DFT results

Calculations on YAgSi (space group P-6m2) with DFT-PBEsol (remark: without LO-TO splitting) yield a maximum zone-center phonon frequency (no LO-TO splitting) of 309 cm-1.

Calculations on Ni2AuIn (space group P4/mmm) with DFT-PBEsol (remark: without LO-TO splitting) yield a maximum zone-center phonon frequency (no LO-TO splitting) of 227 cm-1.